Computed values

| formula | symmetry | theory | remark | result |
|---|---|---|---|---|
| orthorhombic MoCdTlF₇ | #63 | r2SCAN+U | - | volume magnetization μ_0M 0.15 T |
| orthorhombic Zn₂Pd₃Mg₂ | #65 | r²SCAN | - | palladium 4d occupation number per atom 9.6; occupied Pd 4d band centre relative to E_F -3.31 eV; zinc 3d occupation number per atom 10; occupied Zn 3d band centre relative to E_F -7.44 eV |
| monoclinic AuSbSe | #7 | r2SCAN+rVV10 | - | DOS effective mass m*_DOS (holes) 0.94 m_e; effective density of states in the valence band at 300 K 2.3e+19 per cm³; energy separation ΔE to the next valence band 0.96 eV |
| orthorhombic Al₃Au₅Sr | #63 | r²SCAN | - | Drude plasma energy ħΩ_p 4.28 eV; Fermi-surface rms average of v_F 6.32 ×10⁵ m/s; interconnect figure of merit ρλ 17.8 ×10⁻¹⁶ Ω m²; lowest Drude plasma frequency 3.77 eV; highest plasma frequency ω_p in any direction 5.05 eV; ρλ product along the best axis 13.2 ×10⁻¹⁶ Ω m² |
| tetragonal Rh₄SrP₃ | #123 | r²SCAN | - | calculated band gap 0.00 eV |
| monoclinic NpMg₅N₅ | #12 | HSE | - | calculated band gap 1.18 eV |
| triclinic Rh₆Ni₈Ta | #2 | r²SCAN | - | calculated band gap including spin-orbit coupling 0.00 eV |
| Ba3In2O6 | I4/mmm | r²SCAN | - | bulk modulus B_0 100 GPa |
| cubic Al₂PtTi₃N | #227 | r²SCAN | - | Drude plasma energy ħΩ_p 1.84 eV; Fermi-surface rms average of v_F 2.20 ×10⁵ m/s; interconnect figure of merit ρλ 33.4 ×10⁻¹⁶ Ω m² |
| cubic SnInCu | #216 | r²SCAN | - | average Cu Bader charge -0.37 e; average In Bader charge 0.33 e; average Sn Bader charge 0.04 e |
| monoclinic C₉H₆IN | #14 | r2SCAN+rVV10 | - | conduction-band effective mass 3.00 m_e |
| tetragonal PdIrNb₂ | #123 | r²SCAN | - | interband contribution to ε_2 at 3 eV 21; interband contribution to ε_2 at 5 eV 14 |
| cubic SnAuHf₆ | #200 | r²SCAN | metallic, and in good metals electrons carry most of the heat | Pugh ratio (K/G) 1.72; longitudinal speed of sound 4.01 km/s; transverse wave speed c_T 2.29 km/s; Debye velocity 2.55 km/s; Debye characteristic temperature 276 K; theoretical minimum κ_L 0.63 W/(m·K) |
| trigonal ZrCdBr₆ | #163 | r2SCAN+rVV10 | - | main component V_zz of the EFG tensor at Cd 0.50 ×10²¹ V/m²; (V_xx − V_yy)/V_zz at the Cd site 0.00; main component V_zz of the EFG tensor at Zr -0.54 ×10²¹ V/m²; (V_xx − V_yy)/V_zz at the Zr site 0.00; unsigned quadrupole coupling constant (QCC) of Zr 2.30 MHz; highest nuclear quadrupole resonance frequency of zirconium 0.691 MHz |
| tetragonal ZnPd₃Ca₂Ge₄ | #115 | r²SCAN | - | palladium 4d occupation number per atom 9.3; occupied Pd 4d band centre relative to E_F -3.65 eV; zinc 3d occupation number per atom 10; occupied Zn 3d band centre relative to E_F -7.50 eV; germanium 4s occupation number per atom 1.6; occupied Ge 4s band centre relative to E_F -8.71 eV |
| orthorhombic Ti₂CaO₅ | #63 | r²SCAN | - | average QTAIM atomic volume of Ca 11.7 Å^3; average QTAIM atomic volume of Ti 7.3 Å^3; average QTAIM atomic volume of O 14.8 Å^3 |
| monoclinic Tl₂GeBr₄ | #12 | r2SCAN+rVV10 | - | distance between the nearest germanium and bromine atoms 2.78 angstrom; distance between the nearest thallium and bromine atoms 3.32 angstrom |
| orthorhombic Sn₃GaBa₄ | #25 | r²SCAN | - | relative change in magnetic moment per unit volumetric strain, (dM/M)/(dV/V) -0.70; bulk modulus of elasticity 29.1 GPa |
| triclinic lanthanum aluminum oxide | #2 | r²SCAN | - | distance between the nearest aluminum and oxygen atoms 1.74 angstrom; distance between the nearest lanthanum and oxygen atoms 2.34 angstrom |
| monoclinic BiCoZr₄ | #11 | r²SCAN | - | Zr 4d partial density of states at the Fermi level per eV per Zr atom 0.91; Co 3d partial density of states at the Fermi level per eV per Co atom 0.51; Bi 6s partial density of states at the Fermi level per eV per Bi atom 0.022; Bi 6p partial density of states at the Fermi level per eV per Bi atom 0.12 |
| Pd8Pt2Cu | C2/m | r²SCAN | - | resistivity × MFP, worst axis 10.2 ×10⁻¹⁶ Ω m²; transport spin polarization 23 % |
| monoclinic Sc₂Se₂S | #12 | r²SCAN | - | E_f -2.04 eV/atom |
| hexagonal Ta₅N₆ | #193 | r²SCAN | - | interband contribution to ε_2 at 0.5 eV 22; interband contribution to ε_2 at 0.75 eV 14; interband contribution to ε_2 at 1 eV 11; interband contribution to ε_2 at 1.25 eV 12; interband contribution to ε_2 at 1.5 eV 16; interband contribution to ε_2 at 2 eV 19 |
| Cs2RbAg2F7 | I4/mmm | r²SCAN | - | net spin moment 0.00 Bohr magnetons per atom |
| Y6Ge2AsS3 | C2/m | r²SCAN | - | Y 4d partial density of states at the Fermi level per eV per Y atom 0.26; Ge 4s partial density of states at the Fermi level per eV per Ge atom 0.001; Ge 4p partial density of states at the Fermi level per eV per Ge atom 0.11; As 4s partial density of states at the Fermi level per eV per As atom 0.001; As 4p partial density of states at the Fermi level per eV per As atom 0.053; S 3p partial density of states at the Fermi level per eV per S atom 0.038 |
| monoclinic ordered TiBr₁.₅Cl₁.₅ | #6 | r2SCAN+U+rVV10 shifted to the HSE06 gap | - | calculated optical absorption onset relative to E_g 0.05 eV; direct absorption onset at α = 10 μm⁻¹ 3.84 eV; 589 nm absorption coefficient due to k-conserving transitions 0.00 per μm; ideal solar cell efficiency for a 0.5 μm thick absorber with direct absorption only 6.7 % |
| monoclinic La₆SiSe₂S₃ | #12 | r2SCAN+rVV10 | - | main component V_zz of the EFG tensor at Si 0.28 ×10²¹ V/m²; (V_xx − V_yy)/V_zz at the Si site 0.27; main component V_zz of the EFG tensor at Se -1.26 ×10²¹ V/m²; (V_xx − V_yy)/V_zz at the Se site 0.62 |
| triclinic C₈H₈Cu₃Na₂O₁₆ | #2 | r2SCAN+U+rVV10 | - | volume magnetization μ_0M 0.028 T |
| monoclinic Rh₂NiSe₄ | #12 | r2SCAN + spin-orbit coupling | - | Ni orbital moment for magnetization along the b axis 0.054 μB; Rh orbital moment for magnetization along the b axis 0.010 μB; Ni orbital magnetic moment (spin quantization axis along [−0.20 0 1]) 0.056 μB; Rh orbital magnetic moment (spin quantization axis along [−0.20 0 1]) 0.006 μB |
| triclinic Sn₂In₂Ag₅ | #2 | r²SCAN | - | density of states at the Fermi level with spin-orbit coupling 0.29 per eV per atom |
| monoclinic VCaSi₂O₇ | #5 | r2SCAN+U | - | μ_V 0.81 μB |
| LiTcF5 | C2/c | r²SCAN | - | distance between the nearest lithium and fluorine atoms 1.85 angstrom; distance between the nearest technetium and fluorine atoms 1.92 angstrom |